Calculated properties

When the transition state for the gas-phase ligand-exchange reaction MoO$_{2}$Br$_{2}$ + Al(C$_{2}$H$_{5}$)$_{3}$ → MoO$_{2}$(C$_{2}$H$_{5}$)Br + Al(C$_{2}$H$_{5}$)$_{2}$Br (singlet PES) is calculated with ωB97X-D3(BJ), the Al-Br distance (forming bond) is 4.39 Å and the Al-Br Mayer bond order (forming bond) is 0.00.
When one F dopant at a first-layer Pt lattice site of the Pt(111) slab (F moves off-site on relaxation) is calculated with r2SCAN+rVV10 on rescaled rev-vdW-DF2 geometries (remark: the same calculation in rev-vdW-DF2 missed its lab check on pure metals), the substitution energy (F taken from gaseous HF minus ½ H2, Pt returned to solid Pt) is 1.40 eV and the segregation energy (from the like site 4.6 Å deep, negative if this site is favored) is -1.46 eV.
When the reaction O-Zr(NEtMe)3* + NH3 → O-Zr(NH2)(NEtMe)2* + HNEtMe (co-reactant's ligand exchange; following O-H* + Zr(NEtMe)4 → O-Zr(NEtMe)3* + HNEtMe; the grafted Zr is bonded to one O and one OH of the surface) on hydroxylated (101) surface of α-cristobalite SiO$_{2}$, 4.9 OH nm⁻², all single silanols (lateral cell area of 1.63 nm²) is calculated with rev-vdW-DF2//r2SCAN+rVV10 (remark: not checked against measurements), the adsorption energy before reaction (negative if bound) is -0.75 eV, the reaction energy (from the separated reactants to the separated products) is 0.52 eV, the reaction energy (from the separated reactants to the separated products, at the best site found) is -0.06 eV, the reaction energy (from the separated reactants to the adsorbed products, before desorption) is -0.25 eV and the desorption energy of the gaseous product is 0.77 eV.
We ran r2SCAN meta-GGA on (Al, Ta) co-doped monoclinic ZrO$_{2}$ (P21/c) with 3.12% Al and 3.12% Ta on the cation sites (0 GPa, Zr$_{30}$AlTaO$_{64}$ quasirandom supercell, single configuration) (remark: not checked against measurements) and found that its shortest edge of the pseudocubic cell is 5.138 Å, its middle edge of the pseudocubic cell is 5.192 Å and its longest edge of the pseudocubic cell is 5.333 Å.